- RhCl(CO)2(ad) → Rh(CO)2(ad) + Cl(ad) on Al/Rh-terminated RhAl(110) precovered with 11.9 × 10¹⁴ H atoms/cm², 1.01 nm² cell: RPBE//rev-vdW-DF2 (remark: the barrier may be too high, as the path starts above the reactants' lowest state; the saddle has no imaginary mode on a rigid slab) forward activation barrier from the adsorbed reactant 0.50 eV, apparent activation energy relative to the gas-phase reactant -1.16 eV
- N2H4* dissociation to NH2NH* + H* on NH/Mo(321) with 12.6 NH species/nm², 1.11 nm² cell: optB88-vdW//rev-vdW-DF2 (remark: the same calculation in rev-vdW-DF2 missed its lab check on clean surfaces' barriers) forward activation barrier from the adsorbed reactant 0.68 eV, transition-state energy relative to the separately adsorbed products 1.84 eV, ΔEa,app (covered − clean), with gas-phase reference states 0.72 eV
- splitting of surface-bound CH3CH2OH into surface-bound CH3CH2O and one hydrogen adatom on iridium (111) precovered with methylcyclopentadienyl at an areal density of 1.9 nm⁻², 1.61 nm² cell: optB88-vdW//rev-vdW-DF2 (remark: the same calculation in rev-vdW-DF2 missed its lab check on clean surfaces' barriers) forward activation barrier from the adsorbed reactant 0.65 eV, transition-state energy relative to the separately adsorbed products 0.56 eV
- elementary step SiH3Cl* → SiH2Cl* + H* over Ni/Si-terminated NiSi(111) with 7.8 Ni adatoms per nm², 1.16 nm² cell: optB88-vdW//rev-vdW-DF2 (remark: the same calculation in rev-vdW-DF2 missed its lab check on clean surfaces' barriers; an adsorbed state may be short-lived; it may split as it lands; the saddle is mainly another motion than the bond's breaking) forward activation barrier from the adsorbed reactant 0.00 eV
- reaction Al(hfac)I2* → Al(hfac)I* + I* on Al/Cu-terminated θ-CuAl2(101), hfac: hexafluoroacetylacetonate: optB88-vdW//rev-vdW-DF2 (remark: the same calculation in rev-vdW-DF2 missed its lab check) forward activation barrier from the adsorbed reactant 0.11 eV, apparent activation energy relative to the gas-phase reactant -1.95 eV
- dissociation of adsorbed cyclo[CH2CH2CH2CHCH] into adsorbed cyclo[CH2CH2CHCHCH] and adsorbed H on the Al/Cu-terminated η2-CuAl(001) slab (axis convention b < c < a): r²SCAN+rVV10//rev-vdW-DF2 (remark: the same calculation in rev-vdW-DF2 missed its lab check) forward activation barrier from the adsorbed reactant 1.09 eV, apparent activation energy relative to the gas-phase reactant -0.19 eV
- reaction Rh(EtCp)(cod)* → Rh(EtCp)* + cod* on Rh(111) precovered with 5.7 CO per nm², 1.57 nm² cell, cod: 1,5-cyclooctadiene: r²SCAN+rVV10//rev-vdW-DF2 (remark: the same calculation in rev-vdW-DF2 missed its lab check on clean surfaces' barriers; the barrier may be too high, as the path starts above the reactants' lowest state; DFT didn't follow the whole path; the slab's lower magnetic state isn't used) forward activation barrier from the adsorbed reactant 2.04 eV
- Zn(C2H5)2* → Zn(C2H5)* + C2H5* on Ru(0001) precovered with 15.7 Zn atoms/nm², 1.02 nm² cell: optB88-vdW//rev-vdW-DF2 (remark: the same calculation in rev-vdW-DF2 missed its lab check on clean surfaces' barriers) forward activation barrier from the adsorbed reactant 0.16 eV, apparent activation energy relative to the gas-phase reactant -0.43 eV